r²SCAN ΔSCF on r²SCAN+rVV10 geometries gives a C atom (in C3H9O3Si; bonded to 2 H, O and Si) of the adsorbed product of the step O-SiMe3* + O3 → O-SiMe2(CH2-OOOH)* (earlier: SiMe3(NMe2) binds at O-H and loses NMe2 as HNMe2) on α-cristobalite SiO2(101) surface with 4.9 single silanol groups per nm² (surface coverage 0.61 nm⁻²) (remark: not checked against measurements; the product may have lower forms) a ΔEB(C 1s) relative to C bound to one Si and 3 H in gaseous (CH3)3SiN(CH3)2 of 1.65 eV, an initial-state component of the C 1s chemical shift with respect to C with one Si and 3 H neighbours in N,N-dimethyltrimethylsilylamine vapour of 2.38 eV and a C 1s binding energy shift due to final-state screening (reference: carbon attached to 3 H and one Si in an isolated SiMe3(NMe2) molecule) of -0.73 eV.